{"formula": "HfTiVN3", "sg": "#156", "xc": "r2SCAN", "volume [Å³ per atom]": 10.0}
{"formula": "InAlGa3Sb5", "sg": "#6", "case": "+1% uniaxial strain along [001]", "xc": "PBEsol", "energy relative to the unstrained cell [meV/atom]": 0.725, "uniaxial stress, positive in tension [GPa]": 0.828}